Relaxed structures from a DFT study of the ligand transfer F* + AlCl(CH3)2 → Cl* + AlF(CH3)2, which hands Cl to a top Zn atom (originally bonded to 5 F) on ZnF2(110)

They can include metastable forms and reference structures, such as a clean host or a free molecule. Learned potentials proposed many of the starting structures, and made any amorphous part.

A slab (AlC2ClF96H6Zn48), relaxed in r2SCAN+rVV10 with the first 40 atoms held:
154
Lattice="13.2354 0 0 6.6177 12.4841 0 0 0 25" pbc="T T F"
F 0.038 0 6
F 6.654 0 6
F 6.655 3.121 6
F 13.273 3.121 6
F 6.655 6.242 6
F 13.272 6.242 6
F 6.656 9.364 6
F 13.272 9.363 6
F 4.474 1.561 6.997
F 11.092 1.561 6.997
F 4.474 4.682 6.997
F 11.091 4.682 6.997
F 4.474 7.803 6.997
F 11.091 7.803 6.997
F 11.091 10.924 6.997
F 17.709 10.924 6.997
Zn 6.56 1.561 7.133
Zn 13.178 1.561 7.133
Zn 6.56 4.682 7.133
Zn 13.178 4.682 7.133
Zn 6.56 7.803 7.133
Zn 13.178 7.803 7.133
Zn 6.56 10.924 7.133
Zn 13.178 10.924 7.133
F 2.024 1.561 7.246
F 8.642 1.561 7.245
F 8.642 4.682 7.246
F 15.259 4.682 7.246
F 8.642 7.803 7.246
F 15.259 7.803 7.245
F 8.642 10.924 7.246
F 15.259 10.924 7.246
Zn 3.267 0 7.311
Zn 9.885 0 7.311
Zn 3.267 3.121 7.311
Zn 9.884 3.121 7.311
Zn 9.884 6.242 7.311
Zn 16.502 6.242 7.311
Zn 9.884 9.363 7.311
Zn 16.502 9.363 7.311
F 13.078 0.002 8.554
F 6.464 3.125 8.558
F 13.084 3.132 8.554
F 6.463 6.243 8.561
F 13.082 6.243 8.561
F 6.464 9.361 8.559
F 13.083 9.354 8.553
F 13.077 12.483 8.553
F 3.403 0.003 9.26
F 3.38 3.123 9.267
F 10.027 3.159 9.268
F 3.38 6.243 9.266
F 10.02 6.242 9.291
F 10.026 9.328 9.268
F 16.616 9.362 9.267
F 16.64 12.481 9.259
F 1.324 1.552 10.425
F 7.935 1.562 10.426
F 7.935 10.923 10.428
F 14.559 10.933 10.424
Zn 9.925 1.566 10.525
Zn 13.232 3.11 10.534
F 7.938 4.69 10.476
F 14.546 4.698 10.481
F 7.937 7.796 10.475
F 14.546 7.788 10.481
Zn 13.231 9.376 10.533
Zn 9.925 10.919 10.528
Zn 6.615 0.008 10.555
Zn 3.307 1.56 10.566
Zn 6.618 3.125 10.557
Zn 3.305 4.681 10.558
Zn 9.925 4.709 10.634
Zn 6.607 6.243 10.561
Zn 13.223 6.243 10.559
Zn 9.924 7.777 10.63
Zn 16.54 7.804 10.559
Zn 6.618 9.361 10.558
Zn 16.542 10.924 10.566
Zn 6.615 12.478 10.556
F 5.289 1.563 10.66
F 11.916 1.553 10.652
F 5.285 4.677 10.653
F 11.929 4.69 10.712
F 5.285 7.809 10.653
F 11.929 7.795 10.712
F 11.915 10.932 10.652
F 18.525 10.922 10.662
F 9.835 0.006 11.844
F 9.845 3.086 11.83
F 9.848 9.397 11.834
F 9.836 12.479 11.847
F 3.208 3.128 11.864
F 16.46 6.242 11.859
F 16.442 9.357 11.864
F 9.876 6.246 11.958
F 13.423 3.065 12.521
F 13.416 9.42 12.52
F 6.762 0.01 12.557
F 6.716 3.105 12.553
F 6.667 6.244 12.556
F 6.721 9.379 12.555
F 6.763 12.476 12.558
F 13.396 6.244 12.65
Zn 3.359 0.003 13.8
Zn 3.329 3.124 13.818
Zn 9.972 3.107 13.788
F 11.267 4.62 13.771
Zn 3.369 6.242 13.806
F 11.266 7.863 13.797
Zn 9.972 9.377 13.79
Zn 16.568 9.361 13.818
Zn 16.594 12.483 13.797
F 4.586 1.565 13.885
F 11.223 1.554 13.89
F 8.729 4.614 13.942
Zn 13.281 4.619 13.873
F 4.565 4.671 13.933
F 4.567 7.815 13.933
Zn 13.283 7.869 13.873
F 11.223 10.93 13.896
F 17.823 10.921 13.883
Zn 13.296 1.527 13.984
Zn 6.672 1.575 13.993
Zn 6.68 4.68 13.981
Zn 9.972 6.24 14.017
Zn 6.682 7.806 13.983
F 8.733 7.867 13.962
Zn 6.673 10.911 13.993
Zn 13.297 10.96 13.984
F 8.761 1.544 14.106
F 2.139 1.562 14.121
F 15.332 4.715 14.116
F 15.335 7.769 14.114
F 8.76 10.942 14.106
F 15.377 10.924 14.116
F 6.585 0.017 15.132
F 6.579 3.129 15.127
F 13.25 3.127 15.081
F 6.621 6.242 15.112
F 6.58 9.357 15.129
F 13.269 9.361 15.079
F 19.82 12.47 15.132
F 13.084 6.248 15.269
Cl 10.144 6.181 16.312
Al 12.359 6.263 16.942
H 12.219 8.831 17.199
H 12.498 3.701 17.256
C 12.764 4.589 17.83
C 12.636 7.997 17.764
H 13.696 8.22 17.919
H 13.828 4.504 18.074
H 12.223 4.545 18.781
H 12.166 7.998 18.753

A slab (AlC2ClF96H6Zn48), relaxed in r2SCAN+rVV10 with the first 40 atoms held:
154
Lattice="13.2354 0 0 6.6177 12.4841 0 0 0 25" pbc="T T F"
F 0.038 0 6
F 6.654 0 6
F 6.655 3.121 6
F 13.273 3.121 6
F 6.655 6.242 6
F 13.272 6.242 6
F 6.656 9.364 6
F 13.272 9.363 6
F 4.474 1.561 6.997
F 11.092 1.561 6.997
F 4.474 4.682 6.997
F 11.091 4.682 6.997
F 4.474 7.803 6.997
F 11.091 7.803 6.997
F 11.091 10.924 6.997
F 17.709 10.924 6.997
Zn 6.56 1.561 7.133
Zn 13.178 1.561 7.133
Zn 6.56 4.682 7.133
Zn 13.178 4.682 7.133
Zn 6.56 7.803 7.133
Zn 13.178 7.803 7.133
Zn 6.56 10.924 7.133
Zn 13.178 10.924 7.133
F 2.024 1.561 7.246
F 8.642 1.561 7.245
F 8.642 4.682 7.246
F 15.259 4.682 7.246
F 8.642 7.803 7.246
F 15.259 7.803 7.245
F 8.642 10.924 7.246
F 15.259 10.924 7.246
Zn 3.267 0 7.311
Zn 9.885 0 7.311
Zn 3.267 3.121 7.311
Zn 9.884 3.121 7.311
Zn 9.884 6.242 7.311
Zn 16.502 6.242 7.311
Zn 9.884 9.363 7.311
Zn 16.502 9.363 7.311
F 6.459 0.03 8.541
F 13.081 0.002 8.548
F 6.462 3.116 8.547
F 13.071 3.112 8.548
F 6.462 6.229 8.535
F 13.093 6.234 8.548
F 13.098 9.368 8.549
F 6.471 9.364 8.554
F 3.401 0 9.273
F 9.981 0.002 9.271
F 3.431 3.099 9.265
F 9.958 3.136 9.268
F 3.416 6.256 9.269
F 9.94 6.273 9.297
F 9.966 9.32 9.288
F 16.621 9.366 9.282
F 1.323 1.577 10.435
F 14.562 4.658 10.405
F 14.561 10.917 10.411
Zn 13.222 0.023 10.532
F 7.893 1.583 10.538
Zn 9.911 1.568 10.539
Zn 6.588 3.115 10.529
Zn 13.224 3.126 10.548
F 7.888 4.645 10.531
Zn 3.299 4.678 10.532
Zn 13.224 6.233 10.542
Zn 6.604 6.264 10.475
F 7.922 7.828 10.514
F 14.562 7.791 10.461
F 7.915 10.942 10.479
Zn 13.228 12.449 10.497
Zn 3.304 1.551 10.57
F 11.899 1.573 10.642
Zn 9.914 4.709 10.57
F 11.907 4.67 10.632
F 5.288 7.836 10.621
F 11.909 7.786 10.608
Zn 16.535 7.821 10.62
Zn 13.221 9.347 10.553
Zn 6.605 9.387 10.552
Zn 9.917 10.896 10.558
F 11.912 10.918 10.592
Zn 16.534 10.911 10.614
F 5.31 1.571 10.745
F 5.295 4.637 10.665
F 18.519 10.953 10.653
Zn 9.919 7.803 10.78
F 9.83 3.11 11.848
F 3.253 0.009 11.869
F 9.797 0.041 11.85
F 3.244 3.121 11.863
F 9.82 6.136 11.934
F 16.515 6.195 11.854
F 16.485 9.371 11.937
F 9.883 9.468 11.92
F 6.555 6.253 12.434
F 0.143 0.094 12.527
F 13.451 6.15 12.513
F 13.424 9.403 12.531
F 13.324 12.356 12.488
F 13.342 3.121 12.556
F 6.588 9.461 12.599
F 6.67 3.108 12.797
F 11.315 7.789 13.33
F 8.555 7.823 13.434
Zn 6.648 1.379 13.743
Zn 9.926 0.037 13.81
Zn 3.339 3.097 13.81
Zn 9.955 3.173 13.791
Zn 6.684 4.834 13.777
Zn 3.343 6.222 13.814
F 4.622 7.718 13.832
F 17.841 11.03 13.79
Zn 9.913 12.414 13.821
Zn 6.642 7.832 13.851
Zn 13.253 7.777 13.904
Zn 6.641 11.01 13.889
F 4.632 1.574 13.973
F 11.148 1.592 13.966
Zn 13.27 1.594 13.984
F 11.149 4.718 13.954
Zn 13.254 4.694 13.973
Zn 9.967 6.374 14.017
F 15.34 7.751 14
Zn 9.996 9.235 14.002
Zn 16.55 9.375 13.953
F 11.174 10.928 13.994
Zn 13.261 10.856 14.027
F 2.158 1.524 14.103
F 8.65 1.629 14.082
F 4.667 4.605 14.051
F 8.648 4.625 14.131
F 15.407 4.659 14.109
F 8.677 10.857 14.095
F 15.323 11.006 14.063
F 6.703 6.271 15.026
F 6.599 0.036 15.081
F 13.242 0.017 15.097
F 13.237 3.139 15.118
F 13.176 6.25 15.084
F 13.174 9.296 15.11
F 6.383 9.37 15.242
F 17.002 9.413 15.847
Cl 9.986 7.801 15.865
Al 5.296 9.324 16.734
H 4.999 6.767 16.892
H 18.515 11.873 17.118
C 5.423 7.552 17.524
H 6.453 7.258 17.738
C 18.791 10.989 17.697
H 6.594 11.134 18.006
H 4.882 7.528 18.475
H 18.188 10.994 18.611
